When Lu2SnO5 in Cmcm is calculated with HSE06, on the structure from r2SCAN+rVV10, of the electrons alone, at long wavelengths, the birefringence in HSE06 is 0.036 and the refractive index in HSE06 is 1.844.
We ran HSE06, on the structure from r2SCAN, of the electrons alone, at long wavelengths on MgInGaO4 in R3m and found that its birefringence in HSE06 is 0.056 and its refractive index in HSE06 is 1.871.
We ran HSE06, on the structure from r2SCAN, of the electrons alone, at long wavelengths on β-yttrium(III) fluoride and found that its birefringence in HSE06 is 0.036 and its refractive index in HSE06 is 1.573. Measurements on it find a refractive index of 1.46 (at 2500 nm).
When Rb2Sb4S7 in P-1 is calculated with HSE06, on the structure from r2SCAN+rVV10, of the electrons alone, at long wavelengths, the birefringence in HSE06 is 0.498 and the refractive index in HSE06 is 2.379.